DFT results

Formula	Symmetry	Theory	Remark	Mean electron effective mass [electron masses]
Cs2MoOF5	I4mm	r²SCAN	-	5.58
AgAlSeSO8	Cm	LDA	-	0.58
KRb3Li4Te4	I4mm	optB88-vdW	-	0.21
InAl3As3Sb	P3m1	r²SCAN	-	0.12
Li3SbO4	P2/c	LDA	-	0.56
In2Al5GaTe4S4	Cm	r2SCAN+D3(BJ)	doubtful: the gap is so narrow that the bands may be inverted	0.52
SrGe2I3Br3	Cm	HLE16	-	0.86
Mn3Al3Si2Ge	Fmm2	TM	doubtful: the cell isn't fully relaxed	1.02
Be2Mg4TeSe2S3	Cm	r2SCAN+D4	-	0.29
Fe2Bi3SbF16	Cm	r²SCAN	-	1.96
LiBa2AgP2	P-6m2	N12	-	0.42
Hf2Zr3Se10	C2/m	r2SCAN+D3(BJ)-ATM	doubtful	0.53
MgHgTe2	Pmn2_1	GLLB-SC	-	0.12
Cs2Cu2SSe	Amm2	r2SCAN+SOC	-	0.41
RuAg2SOF4	Cm	r2SCAN+rVV10	doubtful	1.27
AcCuTeO6	P312	r2SCAN+D3(BJ)	-	1.51
Sc2Se3	P2_1/m	r²SCAN	doubtful	0.81
HfZrSSe3	Cm	r2SCAN+rVV10	doubtful	0.49
MgZn2F6	P-31m	HSE06	-	0.50
BaMg2Bi2	I4/mmm	r²SCAN	-	0.28
Pt3NiO8	R-3m	HISS	-	1.87
YLuCl6	Fm-3m	r²SCAN	doubtful	0.69
Bi2IBr5	P1	rVV10	-	0.59
LaScAs2Te2	Pmn2_1	r²SCAN	doubtful	0.37